DFT results

Y-Cu-Sn compound YCuSn in No. 186 by r2SCAN => resistivity at 300 K 25.2 μΩ cm
ScNbB₄ (scandium niobium boride) in No. 191 by r2SCAN => resistivity at 300 K 8.1 μΩ cm
LiHf3AlC4 in R3m by r2SCAN => resistivity at 300 K 60.4 μΩ cm
Ti5HgB8 in P-6m2 by r2SCAN => resistivity at 300 K 20.3 μΩ cm